DFT results

* ZnO, pair made of a N dopant on an O site and a N dopant on an O site, charge +1, spin 1/2, about C1 symmetry, nucleus: Zn with 2 O at 1.98 to 2.00 Å, 1 N at 2.10 Å and 1 Zn at 2.57 Å, 2.81 Å from the atom with the most spin: DD-PBE0 on HSE06 geometries (remark: this charge is never the stable one) eQV_zz/h (⁶⁷Zn) 22.5 MHz, integrated spin magnetization in the atom's Voronoi volume 0.034 electrons
* InGaZnO4 (space group P2/m), Hf on In's site next to a vacancy of Zn, Ga and Zn ordered in rows, charge 0, spin 1/2, on the In site with 6 O at a mean 2.19 Å, about C1 symmetry, nucleus: Zn with 4 O at 1.97 to 1.99 Å, 1.99 Å from the atom with the most spin: PBEsol on HSE06 geometries (remark: this charge is never the stable one) eQV_zz/h (⁶⁷Zn) 8.05 MHz, integrated spin magnetization in the atom's Voronoi volume 0.008 electrons
* Si, pair made of an As substitutional and a Zn substitutional, charge +1, spin 1, about C3v symmetry, nucleus: Zn with 3 Si at 2.43 to 2.44 Å and 1 As at 2.44 Å, part of the defect and with the most spin: r2SCAN on HSE06 geometries (remark: the ground state is unsure; probably depends on the cell's size) eQV_zz/h (⁶⁷Zn) -0.23 MHz, integrated spin magnetization in the atom's Voronoi volume 0.184 electrons